First-principles data

r²SCAN+D4 gives a neutral O interstitial defect in copper indium diselenide (P-4m2) (32-atom supercell, elemental reference states) a defect formation energy of -0.07 eV. LAK gives a neutral Sb-on-Ga antisite (site 1 of 3) in Ga5AlSb6 (P2) (24-atom supercell, elemental reference states) (remark: doubtful: it includes the strain energy of another functional's geometry) a defect formation energy of 2.51 eV. PBE+D3(BJ) gives a neutral Cd-on-Zn antisite in Cd3ZnS4 (P1) (32-atom supercell, elemental reference states) a defect formation energy of 0.26 eV. LDA gives the neutral O self-interstitial in calcite-type zinc carbonate (40-atom supercell, elemental reference states) (remark: doubtful: it includes the strain energy of another functional's geometry) a defect formation energy of 2.40 eV. GGA-PBEsol gives a neutral Zn vacancy in zinc indium selenide (I-4) (35-atom supercell at -1% equibiaxial strain parallel to (001), pure elements as reservoirs) a defect formation energy of 3.20 eV. MACE-MPA-0 (machine-learned potential) predicts that a neutral C-on-Ge antisite (site 1 of 2) in Ge2Si3C5 (P3m1) (40-atom cell, from the pure elements) has a defect formation energy of 2.60 eV. MACE-MPA-0 (machine-learned potential) gives a neutral Ge-on-Sn antisite in SnPb2Ge3 (I-4m2) (30-atom cell, from the pure elements) a defect formation energy of 0.10 eV. SevenNet-l3i5 (machine-learned potential) predicts that a neutral Si vacancy in TaSiC2 (P3m1) (36-atom cell, from the pure elements) has a defect formation energy of 3.81 eV. PET-OMAD-S (machine-learned potential) gives a neutral In-on-Ga antisite (next to 1 As and 3 P) in In2Ga2P3As (R3m) (32-atom cell, from the pure elements) a defect formation energy of 0.24 eV. MACE-MPA-0 (machine-learned potential) gives a neutral Zr vacancy (site 2 of 2) in HfZr2TiSi8 (Cm) (36-atom supercell, elemental reference states) a defect formation energy of 3.76 eV. GGA-PBEsol predicts that a neutral Se vacancy (next to 1 Cd and 3 Zn) in CdZnSe2 (R3m) (+2% biaxial strain in the (0001) plane (cubic {111}), 28-atom supercell, referenced to the pure elements) has a defect formation energy of 3.07 eV. PET-OMat-S (machine-learned potential) predicts that a neutral Ti vacancy (site 1 of 3) in Ti5Nb2N7 (C2/m) (42-atom cell, from the pure elements) has a defect formation energy of 2.34 eV. GGA-PBE gives a neutral N interstitial defect in ZnAg3 (Cmmm) (32-atom supercell, Zn-rich conditions) a defect formation energy of 2.15 eV. GGA-PBE predicts that a neutral C interstitial in MoN (P63/mmc) (32-atom cell, Mo-rich) (remark: doubtful: it includes the strain energy of another functional's geometry) has a defect formation energy of 4.09 eV. MACE-MPA-0 (machine-learned potential) predicts that a neutral Te-on-S antisite (site 3 of 6) in TaW3S6Te2 (P3m1) (36-atom supercell, elemental reference states) (remark: doubtful: it includes the strain energy of another functional's geometry) has a defect formation energy of 1.74 eV. GGA-PBE predicts that a neutral Ga vacancy in GaB3P4 (P-43m) (32-atom supercell, elemental reference states) has a defect formation energy of 2.58 eV. PET-MAD-S 1.6 (machine-learned potential) predicts that a neutral Sn-on-Zr antisite in ZrSnS4 (Pc) (24-atom supercell, elemental reference states) has a defect formation energy of 4.70 eV. PBEsol+D3 gives a neutral Li interstitial defect in alpha-quartz silica (27-atom supercell, Si-rich conditions) (remark: doubtful: it includes the strain energy of another functional's geometry) a defect formation energy of 1.19 eV. GGA-PBE predicts that a neutral Se interstitial in HfZr3SSe7 (P3m1) (36-atom cell, from the pure elements) (remark: doubtful: it includes the strain energy of another functional's geometry) has a defect formation energy of 1.95 eV. GGA-PBEsol predicts that a neutral Al-on-P antisite in aluminum phosphate (I-4) (48-atom supercell at -1.5% equibiaxial strain parallel to (001), pure elements as reservoirs) has a defect formation energy of 4.96 eV. GGA-PBEsol predicts that a neutral W vacancy in TiWCS (P-6m2) (32-atom supercell, elemental reference states) has a defect formation energy of 0.16 eV. GGA-PBE gives a neutral Se vacancy in Pb3S2Se (P-3m1) (24-atom supercell, elemental reference states) a defect formation energy of 2.23 eV. GGA-PBEsol predicts that a neutral Y vacancy in Y2Ru3Co (R-3m) (24-atom supercell, elemental reference states) has a defect formation energy of 3.66 eV. PET-OMat-S (machine-learned potential) gives a neutral Cd-on-Hg antisite in CdHgSSe (R3m) (28-atom supercell, elemental reference states) a defect formation energy of -0.99 eV.